Computed values

## PN2Br5 (P1)
SCAN+rVV10 results
computed E_gap: 2.12 eV

## cubic Cu7In (Fm-3m)
r²SCAN+SOC results
atomic volume: 12.7 Å3/atom

## rhombohedral MgPbMn2Te4 (R3m)
MACE-MPA-0 (machine-learned potential) results
remark: not the ground state; without LO-TO splitting
highest phonon wavenumber at q = 0 (without LO–TO splitting): 228 cm^-1

## C9H7N5 (P-1), at 4.5 GPa
HSE06+D3 results
computed minimum direct band gap: 4.453 eV